DFT results

We ran r²SCAN on CaMgGa [#62] and found that its reflectance at 450 nm is 58 %, its reflectance at 550 nm is 63 %, its reflectance at 633 nm is 67 % and its reflectance at 650 nm is 66 %. When Pt8Cu2Ga [C2/m] is calculated with r²SCAN, the reflectance at 450 nm is 63 %, the reflectance at 550 nm is 69 %, the reflectance at 633 nm is 70 % and the reflectance at 650 nm is 71 %. When Heusler DyPd2In is calculated with r²SCAN, the reflectance at 450 nm is 21 %, the reflectance at 550 nm is 48 %, the reflectance at 633 nm is 69 % and the reflectance at 650 nm is 73 %. We ran r²SCAN on TiPt$_{7}$Ge$_{2}$ [#139] and found that its reflectance at 450 nm is 56 %, its reflectance at 550 nm is 62 %, its reflectance at 633 nm is 60 % and its reflectance at 650 nm is 61 %. We ran r²SCAN on Y$_{2}$TiMnSi$_{2}$ [#115] and found that its reflectance at 450 nm is 45 %, its reflectance at 550 nm is 45 %, its reflectance at 633 nm is 45 % and its reflectance at 650 nm is 46 %. When PtBi2 [P31m] is calculated with r²SCAN+rVV10, the reflectance at 450 nm is 62 %, the reflectance at 550 nm is 63 %, the reflectance at 633 nm is 63 % and the reflectance at 650 nm is 62 %. We ran r²SCAN on HfTiZn6 [P-6m2] and found that its reflectance at 450 nm is 50 %, its reflectance at 550 nm is 49 %, its reflectance at 633 nm is 53 % and its reflectance at 650 nm is 54 %. We ran r²SCAN on ScMgRhCu [F-43m] and found that its reflectance at 450 nm is 42 %, its reflectance at 550 nm is 42 %, its reflectance at 633 nm is 58 % and its reflectance at 650 nm is 61 %. We ran r²SCAN on ScCuAu [#107] and found that its reflectance at 450 nm is 43 %, its reflectance at 550 nm is 53 %, its reflectance at 633 nm is 43 % and its reflectance at 650 nm is 42 %. When RhZn$_{6}$ [#225] is calculated with r²SCAN, the reflectance at 450 nm is 51 %, the reflectance at 550 nm is 41 %, the reflectance at 633 nm is 58 % and the reflectance at 650 nm is 56 %. We ran r²SCAN on Ta$_{4}$Pt$_{2}$C [#227] and found that its reflectance at 450 nm is 46 %, its reflectance at 550 nm is 54 %, its reflectance at 633 nm is 54 % and its reflectance at 650 nm is 54 %. When β-LiPb [Pm-3m] is calculated with r²SCAN, the reflectance at 450 nm is 95 %, the reflectance at 550 nm is 96 %, the reflectance at 633 nm is 97 % and the reflectance at 650 nm is 97 %. When Ag$_{9}$ZnGa$_{2}$ [#123] is calculated with r²SCAN, the reflectance at 450 nm is 79 %, the reflectance at 550 nm is 87 %, the reflectance at 633 nm is 88 % and the reflectance at 650 nm is 88 %. We ran r²SCAN on MgAuIn [#189] and found that its reflectance at 450 nm is 70 %, its reflectance at 550 nm is 66 %, its reflectance at 633 nm is 64 % and its reflectance at 650 nm is 64 %. When Ta$_{4}$BP [#124] is calculated with r²SCAN, the reflectance at 450 nm is 51 %, the reflectance at 550 nm is 53 %, the reflectance at 633 nm is 55 % and the reflectance at 650 nm is 56 %. We ran r²SCAN on MgAl$_{5}$ [#1] and found that its reflectance at 450 nm is 92 %, its reflectance at 550 nm is 92 %, its reflectance at 633 nm is 92 % and its reflectance at 650 nm is 92 %. When La$_{3}$BiS$_{2}$ [#164] is calculated with r²SCAN+rVV10, the reflectance at 450 nm is 31 %, the reflectance at 550 nm is 26 %, the reflectance at 633 nm is 24 % and the reflectance at 650 nm is 25 %. When MgNi2H3 [Cmce] is calculated with r²SCAN, the reflectance at 450 nm is 35 %, the reflectance at 550 nm is 27 %, the reflectance at 633 nm is 25 % and the reflectance at 650 nm is 26 %. We ran r²SCAN on Ni2RuInC [P4/mmm] and found that its reflectance at 450 nm is 40 %, its reflectance at 550 nm is 45 %, its reflectance at 633 nm is 50 % and its reflectance at 650 nm is 50 %. When Rh$_{5}$GeSi$_{2}$ [#55] is calculated with r²SCAN, the reflectance at 450 nm is 52 %, the reflectance at 550 nm is 55 %, the reflectance at 633 nm is 57 % and the reflectance at 650 nm is 57 %. We ran r²SCAN on ScRu$_{2}$Al$_{10}$ [#63] and found that its reflectance at 450 nm is 53 %, its reflectance at 550 nm is 56 %, its reflectance at 633 nm is 58 % and its reflectance at 650 nm is 58 %. When BiGaAsO6 [P-31c] is calculated with r²SCAN, the reflectance at 450 nm is 18 %, the reflectance at 550 nm is 17 %, the reflectance at 633 nm is 17 % and the reflectance at 650 nm is 16 %. We ran r²SCAN on FePt4 [R-3m] and found that its reflectance at 450 nm is 64 %, its reflectance at 550 nm is 70 %, its reflectance at 633 nm is 74 % and its reflectance at 650 nm is 74 %. When Pt$_{3}$Se$_{4}$ [#166] is calculated with r²SCAN+rVV10, the reflectance at 450 nm is 57 %, the reflectance at 550 nm is 57 %, the reflectance at 633 nm is 58 % and the reflectance at 650 nm is 59 %.